With optB88-vdW, we obtain for monoclinic NiCoSi2 in No. 4 (remark: doubtful: it includes the strain energy of another functional's geometry) a heat of formation of -0.4 eV atom⁻¹.

Calculations on Ni2PdInSn2 in Imma with PET-OMat-S (machine-learned potential) yield a heat of formation of -0.3 eV atom⁻¹.

Calculations on rhombohedral B3Al2P2Sb3 in No. 160 with rMS-RPBEl (remark: doubtful: it includes the strain energy of another functional's geometry) yield a heat of formation of 0.0 eV atom⁻¹.

With PET-OMAD-S (machine-learned potential), we obtain for tetragonal AgAu3Al4 in No. 107 a heat of formation of -0.3 eV atom⁻¹.

Calculations on trigonal Cd7HgSe8 in No. 156 with r²SCAN yield a heat of formation of -0.7 eV atom⁻¹.

With optB86b-vdW, we obtain for orthorhombic Ag2CdGeS2Se2 in No. 42 (remark: doubtful: it includes the strain energy of another functional's geometry) a heat of formation of -0.3 eV atom⁻¹.

With HSE06, we obtain for monoclinic Nb4InGa in No. 12 a heat of formation of -0.1 eV atom⁻¹.

Calculations on trigonal TiMoC in No. 157 with r²SCAN yield a heat of formation of -0.6 eV atom⁻¹.